DFT results

We ran HSE06 on r2SCAN+rVV10 geometries on a monolayer of NbOCl2 isostructural with NbOI2 (at +4% strain along the halogen-bridged axis with the other axis held, relaxed from a polar start) (remark: not checked against measurements) and found that its 2D in-plane polarization P_in is 131 pC/m and its Z_eff per metal atom over its polar displacement is 9.6 e.